Within rev-vdW-DF2//r2SCAN+rVV10, the ligand transfer O* + PF5 → O-PF4* + F*, which hands F to a top Sn atom (originally bonded to 5 O) on bare rutile SnO2(110) (1.29 nm² cell) (remark: not checked against measurements; sensitive to the slab's thickness) is found to have an initial-state adsorption energy E_ads (negative values indicate binding) of -1.38 eV and a reaction energy with the separated reactants as the zero of energy of -1.41 eV.

Within r2SCAN-D4//ωB97X-D3(BJ), the reactant complex of the gas-phase ligand exchange SiH(CH3)2(N(CH3)2) + AlH3 → SiH2(CH3)(N(CH3)2) + AlH2(CH3) (singlet) (remark: not checked against measurements) is found to have an enthalpy relative to the separated reactants at 298 K of -127.3 kJ/mol.

An O atom (bonded to 3 In and 1 Zn; to 2 In and 2 Zn without the defect; 2.19 Å from the defect) at an O vacancy (charge +2; the missing O was bonded to 2 In and 2 Zn; nearest metals Zn at 2.0 Å, In at 2.2 Å, Zn at 2.3 Å, In at 2.4 Å and In at 3.6 Å) in a-In-Zn-O (cation ratio In:Zn = 2:1) was studied in LAK on r2SCAN geometries (remark: such values missed their lab check; a learned potential made the glass; includes a lasting rearrangement of the glass), where its electric quadrupole coupling constant C_Q of the O-17 nucleus equals -3.05 MHz.

Within GGA-PBEsol, a single silver adatom on rhodium (111) subjected to 3% in-plane biaxial compression (remark: not checked against measurements) is found to have a minimum activation energy for surface diffusion by hopping of 0.078 eV.

Within TASK, O_i in the interfacial region of HfO2 on Si(001) (0.5 Å into the Si from interface 2, the lower (001) face of Si against HfO2, bonded to 2 Si at charge 0) (remark: one site in one model; shallow levels aren't counted) is found to have a q for all EF within the Si band gap of 0.00 e.

The reaction La(Me2amd)2* + Cl* + H(Me2amd)(g) → La(Me2amd)3* + HCl(g) (Me2amd = N,N'-dimethylacetamidinate) at a top La atom (originally bonded to 8 Cl) on (10-10) LaCl3 surface (cell area 1.96 nm²) was studied in rev-vdW-DF2//r2SCAN+rVV10 (remark: not checked against measurements; a state may be metastable), where its ΔE of ligand uptake equals 1.33 eV.

the polar Pca2₁ phase of Hf0.5Zr0.5O2 with 12.5 cat.% Eu and compensating vacancies on 3.12% of O sites (unstressed, disorder represented by a single Hf14Zr14Eu4O62 quasirandom cell) was studied in r2SCAN+rVV10, where its mean static dielectric constant at fixed strain equals 24.3, its static relative permittivity εr along the long axis a at constant strain equals 20.8, its clamped static relative permittivity along b equals 24.4 and its ε33^S (static, polar axis c) equals 27.7.

Ta on Hf's site in HfO2 (Pca21) (charge 0, spin 1/2, about C1 symmetry, nucleus: O with 3 Hf at 2.03 to 2.14 Å, 3.47 Å from the atom with the most spin) was studied in HSE (remark: the electron may be partly the host's own), where its l = 1 component of the spin population in the atom's PAW sphere equals 0.003 electrons.

A Cl atom (bonded to Si of the surface; one of 2 alike) of reacted ZrCl4 (split into Cl2Zr (on N and Si) and 2 × Cl (on Si)) on beta-Si3N4 (10-10) (clean surface) (adsorbed at an areal density of 0.76/nm²) was studied in r2SCAN on r2SCAN+rVV10 geometries (remark: other products may be lower), where its initial-state Bader charge of Cl (no core hole) equals -0.77 e, its QTAIM charge of Cl in the presence of the core hole, including the hole's charge equals 0.02 e and its adsorbate Bader electron gain in the core-hole state (overstates charge transfer) equals 0.19.

an O monovacancy near the interface of ZnO(11-20) capped with amorphous Al2O3 (mixed Al/Zn coordination (2 Al, 1 Zn), 0.8 Å inside a-Al2O3 from interface 2) was studied in HISS (remark: one site in one model; shallow levels aren't counted; includes a wider rearrangement of the stack; a lower structure may be missing), where its charge state stable throughout the band gap of ZnO equals 2 e.

Within PBE0-D3(BJ) on r2SCAN+rVV10 geometries, the reaction W-O + H2S → W-SH + H-O of one molecule with one W-O bond in vitreous WO3 (one typical bond, r = 1.93 Å, θ(W–O–W) = 109°, nearest neighbors of attacked W: 6 O, of leaving O: 2 W) (remark: a learned potential made the glass; its cells are open ones, with large voids) is found to have a computed gamma-point energy gap of the simulation cell before exposure to the molecule of 4.51 eV and a computed Γ-point band gap of the supercell in the pre-reaction complex of 2.35 eV.

Within HSE, a Ga dopant on an In site complexed with a N dopant on an O site in bixbyite In2O3 (charge +3, spin 1, on the In site with 6 O at a mean 2.19 Å, about C1 symmetry, nucleus: N with 1 O at 1.25 Å and 1 Ga at 2.06 Å, part of the defect and with the most spin) (remark: the ground state is unsure) is found to have a nitrogen-14 hyperfine interaction tensor eigenvalue closest to zero of -13.7 MHz, a ¹⁴N A-tensor eigenvalue of intermediate magnitude of 28.6 MHz, a ¹⁴N hyperfine A-tensor eigenvalue with the largest absolute value of 42.0 MHz and a core-polarization contribution to the ¹⁴N isotropic hyperfine coupling constant of -31.2 MHz.